With r²SCAN on HSE06 geometries, we obtain for a complex of an oxygen vacancy and a scandium atom occupying a zirconium lattice site in m-ZrO2 (charge 0, spin 1/2, on the O site with 3 Zr at a mean 2.09 Å, about C1 symmetry, nucleus: Zr with 7 O at 2.06 to 2.27 Å, 3.4 Å from the atom with the most spin) a spin-up minus spin-down electron count in the atom's Voronoi cell of 0.008 electrons.
Calculations on WC (tungsten carbide) (space group P-6m2, hexagonal) (WC structure, (0001) biaxial tension, equal in-plane strains, zero out-of-plane normal stress) with DFT-r2SCAN (remark: not checked against measurements; approximate; only a few wavevectors were tested) yield a true stress at the onset of the first instability (soft phonon mode) of 68.6 GPa and a critical biaxial engineering strain εc for the first instability of 14.1 %.
With HISS, we obtain for a complex of a monovacancy and substitutional boron in diamond-cubic Ge (space group Fd-3m, cubic) (net magnetization 1 μB (q = -2), 0 μB (q = -3)) (remark: the pair isn't bound at some charges; such values missed their lab check) a vertical emission energy for recombination of a conduction band electron with the defect in charge state -2 of 0.07 eV, a vertical defect-to-conduction-band transition energy, initial charge -3 of 0.35 eV, a vertical emission energy for radiative capture of a hole by the defect in charge state -3 of 0.72 eV and a Franck-Condon photoionization energy for hole release from charge -2 of 1.00 eV.
Calculations on complex of one indium vacancy and 3 hydrogen atoms near the a-HfO2/a-In2O3 interface (in the amorphous In2O3, 3.0 Å away from interface 1) with DFT-r2SCAN (remark: one site in one model; includes a wider rearrangement of the stack; an unsure charge correction; not checked against measurements) yield a total detachment energy of 3 H to free atoms, Fermi level at the valence band edge of amorphous In2O3 of 15.25 eV.
With transition-state theory on rev-vdW-DF2//r²SCAN+rVV10, we obtain for the etch step (*O)SiF2(CH3) + H2O(g) → *OH + SiF2(CH3)(OH)(g) (H2O breaking the last Si-O back bond) on α-cristobalite SiO2(101) with 4.9 single silanols per nm² (1.63 nm² cell) (remark: r2SCAN+rVV10 missed its lab check on barriers) a base-10 logarithm of the reaction rate in s⁻¹ per unoccupied site, starting from the gaseous reactant at 1 Torr and 25 °C of -12.1, a base-10 logarithm of the reaction rate in s⁻¹ per unoccupied site, starting from the gaseous reactant at 1 Torr and 250 °C of -6.3, a base-10 logarithm of the reaction rate in s⁻¹ per unoccupied site, starting from the gaseous reactant at 1 Torr and 600 °C of -3.1, a log10 k (k in s⁻¹, reaction from the adsorbed state, 25 °C) of -11.5, a log10 k (k in s⁻¹, reaction from the adsorbed state, 250 °C) of -1.6 and a log10 k (k in s⁻¹, reaction from the adsorbed state, 600 °C) of 3.6.
With LDA on PBEsol geometries, we obtain for amorphous Ti48Si12C40 (melt-quenched) (remark: some light atoms bonded to each other; a learned potential made the glass) a Fermi-level density of states of 0.48 states/(eV atom).
With ωB97X-D3(BJ), we obtain for the gas-phase protolysis ScCp2Cl + HCOOH → Sc(HCOO)CpCl + CpH a ΔS‡ (298 K, 1 bar, singlet path, vs. separated reactants) of -191.2 J/(mol K) and a ΔZPE‡ (singlet, relative to separated reactants) of -8.0 kJ mol⁻¹.
Calculations on an O atom (bonded to 2 In and 1 Ga at 1.84 to 2.17 Å) in amorphous In-Ga oxide (In:Ga = 1:2) (defect-free, quenched sample 5) with DFT-r2SCAN (remark: such values missed their lab check; a learned potential made the glass) yield an electric quadrupole coupling constant C_Q of the O-17 nucleus of 5.06 MHz and an asymmetry parameter η of the electric field gradient tensor of 0.53.
Calculations on an O atom (bonded to 3 Al at 1.76 to 1.86 Å; 3.8 Å from the defect's centre; 4.6 Å into the amorphous Al2O3 from the interface) at an O vacancy with added 2 F (charge 0; 2.3 Å into the amorphous Al2O3 from the interface) in a stack of amorphous Al2O3 on amorphous InGaZnO4 with PBEsol ΔSCF on HSE06 geometries (remark: atoms' shifts narrowly missed their lab check; one small model of the interface) yield an O 1s core-electron binding energy shift (ΔCEBE), zeroed at the interior average of the amorphous Al2O3 film without the defect of -0.10 eV, an O 1s core-level shift in the initial-state approximation, relative to the average for atoms inside the amorphous Al2O3 in the absence of the defect of -0.21 eV and a core-hole relaxation contribution to the O 1s chemical shift vs. the defect-free a-Al2O3 interior average of 0.11 eV.
With HSE06 ΔSCF on r²SCAN+rVV10 geometries, we obtain for a C atom (bonded to 3 H and C; one of 2 alike) of intact adsorbed iPrOH on aminated monoclinic HfO2(001) slab with 3.8 NH2 and 3.8 OH per nm², both in bridge sites (0.95 nm⁻² coverage) (remark: not checked against measurements; the surface is metastable, as it has a lower form) a C 1s core-level shift (CLS) relative to C bonded to 3 H and C in gas-phase iPrOH, averaged over 2 such atoms of -0.39 eV.
Calculations on polar orthorhombic (Pca21) ZrO2 with Al on 12.5% of the cation sites and compensating vacancies on 3.12% of the O sites ((111) film at +2% biaxial strain, one quasi-random Zr28Al4O62 cell, uniform polarization reversal with oxygen crossing the cation planes, through Pbcm) with r²SCAN+rVV10 (remark: the polar phase is strongly distorted) yield a mean anion displacement between the two polarization states, relative to the cations of 0.898 Å and a path-averaged dynamical charge of the anion of -2.00 e.
With PBE0-D3(BJ) on r²SCAN+rVV10 geometries, we obtain for the reaction Ti-O + NH3 → Ti-NH2 + H-O of one molecule with one Ti-O bond in TiSi2O6 in non-crystalline form (for a representative 1.79 Å bond between the Ti under attack (bound to 4 O) and the leaving-group O (bound to 1 Si and 1 Ti, bond angle 129°)) (remark: a learned potential made the glass) a calculated Eg(Γ) before the molecule arrives of 5.78 eV and a calculated supercell band gap at Γ with the unreacted molecule nearby of 5.84 eV.